- gaseous Hf(MeCp)2⁻, quartet, anion of: bis(methylcyclopentadienyl)hafnium: ωB97X-D3(BJ) (remark: more diffuse functions might bind the anion more) Hf Hirshfeld charge 0.03 e, Hirshfeld charge on each methylcyclopentadienyl ligand -0.52 e, Hirshfeld atomic spin population of hafnium 1.92, Hirshfeld spin population on each methylcyclopentadienyl ligand 0.54